Calculated properties

Formula & Symmetry & Method & Result \\
\hline
orthorhombic PdCu$_{2}$Au$_{2}$ & Cmc2$_{1}$, #36 & r2SCAN meta-GGA & DOS at the Fermi level (SOC included) 0.33 per eV per atom \\
rhombohedral Ba$_{3}$Bi(BO$_{3}$)$_{3}$ & R$\bar{3}$, #148 & r2SCAN meta-GGA & bulk modulus B 75 GPa \\
tetragonal Cs$_{2}$TlSn$_{2}$Br$_{7}$ & I4/mmm, #139 & r2SCAN+rVV10 shifted to the HSE06 gap & long-wavelength limit of the optical refractive index n$_{∞}$ 2.27; optical permittivity ε$_{opt}$ 5.15; real refractive index (589 nm) 2.54; long-wavelength Δn 0.220; 589 nm birefringence 0.317; photon energy at which the direct absorption coefficient reaches 1 μm⁻¹ 1.44 eV \\
orthorhombic La$_{6}$Ag$_{5}$Sn & Immm, #71 & r2SCAN meta-GGA & electric field gradient V$_{zz}$ at Sn 1.80 ×10²¹ V/m²; tin electric field gradient (EFG) asymmetry parameter 0.91 \\
BaGa2Si2 & Cmcm & r2SCAN meta-GGA & PDOS(E$_{F}$) of barium 5d orbitals per eV per atom of Ba 0.093; PDOS(E$_{F}$) of gallium 4s orbitals per eV per atom of Ga 0.026; PDOS(E$_{F}$) of gallium 4p orbitals per eV per atom of Ga 0.14; PDOS(E$_{F}$) of silicon 3p orbitals per eV per atom of Si 0.10 \\
AgAuSn4 & P2/m & r2SCAN meta-GGA & worst-axis ρ$_{0λ}$ 12.2 ×10⁻¹⁶ Ω m² \\
monoclinic Sc$_{2}$PuBr$_{6}$ & C2/m, #12 & r2SCAN+rVV10 & nearest-neighbour Sc–Br distance 2.69 angstrom; nearest-neighbour Pu–Br distance 2.95 angstrom \\
triclinic C$_{11}$H$_{7}$ClFN$_{3}$O & P$\bar{1}$, #2 & r2SCAN + spin-orbit coupling & SOC-induced valence-band spin splitting 0.00 meV; valence-band linear Rashba/Dresselhaus spin-splitting coefficient 0.00 eV Å; energy separation of the spin-split conduction bands 0.00 meV; conduction band spin splitting parameter α$_{c}$ 0.00 eV Å \\